Computed values

Formula	System	Functional	Remark	Result
AlCl3 adsorbed on Mo(111)	-	r2SCAN+rVV10//rev-vdW-DF2	the same calculation in rev-vdW-DF2 missed its lab check on binding energies	harmonic free energy of adsorption at 10 Pa and 200 °C -3.06 eV; harmonic free energy of adsorption at 10 Pa and 300 °C -2.81 eV; harmonic free energy of adsorption at 10 Pa and 400 °C -2.56 eV
In-Ga-Zn oxide (amorphous, 10:1:1 metal atomic ratio)	O atom (bonded to 3 In and 1 Zn at 1.96 to 2.18 Å), defect-free, quenched sample 1	LAK on r2SCAN geometries	such values missed their lab check; a learned potential made the glass	electric quadrupole coupling constant C_Q of the O-17 nucleus 1.25 MHz
the reaction CH3C(CH)OH* → CH2C(CH)OH* + H* on Rh(111)	-	harmonic transition-state theory on rev-vdW-DF2	this method missed its lab check on barriers	log10 of the rate constant of the forward reaction in s⁻¹ at 200 °C 8.2; log10 of the rate constant of the forward reaction in s⁻¹ at 300 °C 9.0; log10 of the rate constant of the forward reaction in s⁻¹ at 400 °C 9.6; log10 k_b (s⁻¹ per site, unit coverages) at 300 °C 6.5
3C-silicon carbide	substitutional Pt impurity at the C site (Pt_C), charge +2, no free-carrier scattering, 1e20 defects/cm³	r2SCAN + T-matrix and Boltzmann transport	this method missed its lab check on dopants that give free carriers; the defect's scattering is probably a little low	drop in κ_lat at T = 300 K 67 %; increase in thermal resistivity at 300 K 4.0 m K/kW